compound; symmetry; system; method; remark; result
gallium arsenide; -; nearest-neighbor N_As–Si_Ga pair, charge -1, atom: Ga with 1 N at 1.96 Å and 3 As at 2.44 to 2.54 Å, 2.0 Å from the defect; r2SCAN; -; "Bader charge of Ga (ground state) 0.92 e; change in the Bader charge of Ga (from the perfect crystal) 0.25 e"
β-Ga2O3; C2/m; Hf on Ga's site, charge +1, on the Ga site with 6 O at 1.94 to 2.07 Å, atom: Ga with 6 O at 1.92 to 2.13 Å, 3.1 Å from the defect; r2SCAN; -; "Bader charge of Ga (ground state) 2.00 e; change in the Bader charge of Ga (from the perfect crystal) 0.00 e"
Ga interstitial in a-AlN; -; charge 0, mean over cells' lowest sites; r2SCAN; "a learned potential made the glass; charge or spin leaves the guest in some cells"; "Bader charge of Ga 0.08 e; net spin moment 1 μB"
bare a-InGaZnO4; -; "surface Ga atom (bonded to 3 O, and to N of the adsorbate; 1.9 Å below the adsorbate-free surface's top heavy atom) beside intact adsorbed Ta(NMe2)5, coverage 0.86 per nm²"; r²SCAN on r²SCAN+rVV10 geometries; "one small patch, and a learned potential made the glass; partly dissociated, with a bond stretched by over 18%; at best metastable, as a reacted form is lower; a bond of the surface opens"; "Bader charge of Ga (ground state) 1.79 e; Bader charge of Ga (with the core hole, counting its charge) 2.15 e"
CuAu-I ordered InGaAs2; P-4m2; vacancy of As next to a vacancy of Ga, In and Ga in alternate (001) planes (the real alloy is mostly random), charge -2, atom: Ga with 3 As at 2.41 Å, 3.0 Å from the defect; r2SCAN; the vacancy's electrons may be shared out unevenly; "Bader charge of Ga (ground state) 0.60 e; change in the Bader charge of Ga (from the perfect crystal) -0.08 e"
gallium nitride; -; W_i defect, charge +4; r2SCAN; -; "Bader charge of Ga (one atom 3.0 Å from the defect's centre) 1.62 e; Bader charge of Ga (mean over 2 atoms 3.6 Å from the defect's centre) 1.64 e; Bader charge of N (one atom 3.7 Å from the defect's centre) -1.59 e"
gallium phosphide; -; P_Ga defect, charge 0, atom: Ga with 4 P at 2.32 to 2.38 Å, 3.8 Å from the defect; r2SCAN; -; "Bader charge of Ga (ground state) 0.78 e; change in the Bader charge of Ga (from the perfect crystal) -0.02 e"
Ga interstitial in a-TaN; -; relaxed from the largest voids, mean over sites; r2SCAN; a learned potential made the glass; "Bader charge of Ga (at the easiest hop's saddle) 0.40 e; Bader volume of Ga (at the easiest hop's saddle) 14.2 Å³; magnetic moment of Ga (at the easiest hop's saddle) 0.0 μB; distance from Ga to its nearest atom (at the easiest hop's saddle) 2.00 Å"
boron nitride; F-43m; Ga substituting for B at the (111) coherent twin boundary, a rotation twin, charge 0; r2SCAN; -; "Bader charge of Ga (on the site nearest the fault plane) 1.72 e; distance from Ga to its nearest atom (on the site nearest the fault plane) 1.79 Å; Bader charge of Ga (far from the fault) 1.72 e; distance from Ga to its nearest atom (far from the fault) 1.787 Å; relaxation volume (far from the fault) 9.7 Å³"
aluminum nitride; -; nearest-neighbor Ga_Al–O_N pair, charge -1, atom: Ga with 3 N at 2.04 to 2.06 Å, part of the defect; r2SCAN; -; Bader charge of Ga (ground state) 0.57 e